DFT results

[r2SCAN] Hf2TaAu (P4/mmm, tetragonal) (remark: elastically unstable): theoretical density = 15.5 g/cc
[r²SCAN+rVV10] C12H8O3S (P-1, triclinic): theoretical density = 1.63 g/cc